Computed values

[Boltzmann equation in r2SCAN, with Mg's mass set to 51.7] Mg₃ZnSe₄ [P4̄3m, cubic], temperature: 300, mass of: Mg, mass: 51.7: share of the lattice thermal conductivity that is tunnelling between modes at 300 K by the Boltzmann equation in r2SCAN, with one element's mass changed = 1.76 %, share of the heat-carrying phonons' scattering that is by four-phonon collisions at 300 K by the Boltzmann equation in r2SCAN, with one element's mass changed = 13.2 %, free path beyond which half of the heat is carried at 300 K by the Boltzmann equation in r2SCAN, with one element's mass changed = 90.2 nm, lattice thermal conductivity along a at 300 K by the Boltzmann equation in r2SCAN, with one element's mass changed = 14.19 W/(m K), lattice thermal conductivity along b at 300 K by the Boltzmann equation in r2SCAN, with one element's mass changed = 14.19 W/(m K), lattice thermal conductivity along c at 300 K by the Boltzmann equation in r2SCAN, with one element's mass changed = 14.19 W/(m K)
[DFT (r2SCAN)] La₂Ag₅Al₅ [Pmmm, orthorhombic]: density = 6.59 g/cm³, energy above competing phases = -8 meV/atom, cohesive energy = 3.74 eV/atom, states at Fermi level = 0.32 per eV per atom